Crystal & Symmetry & Case & Theory & Remark & Result \\
\hline
GeSi3 & Pm, #6 & -3% biaxial strain in the (001) plane & Tersoff (force field) & - & E_strain 25.00 meV/atom; mean biaxial stress (tension positive) -6.682 GPa \\
tantalum niobium vanadium oxide (TaNb2VO10) & Pm, #6 & - & TPSS & doubtful: it includes the strain energy of another functional's geometry & formation energy -2.47 eV atom⁻¹ \\
lead lanthanum zirconium oxide (PbLa2ZrO6) & R32, #155 & - & GGA-PBEsol & - & volume per atom 17.0 Å³/atom \\
cubic MnZrF6 & - & - & r2SCAN meta-GGA & - & maximum atom-resolved spin moment 4.642 Bohr magnetons \\
ScFeO3 & R3m & - & GGA-PBEsol & - & formation energy -2.10 eV atom⁻¹ \\
Ru4Ge3Si & R3, #146 & -2% biaxial strain in the (11-20) plane & PET-MAD-S 1.6 (machine-learned potential) & - & volume per atom 13.8 Å³/atom \\
SnSi3C4 & P3m1, #156 & +3% biaxial strain in the (0001) plane & PBE0 & - & calculated bandgap energy 2.94 eV \\
In7P5As2 & R3m, #160 & +0.5% biaxial strain in the (0001) plane & GGA-PBE & - & strain along the (0001) plane normal -0.277 % \\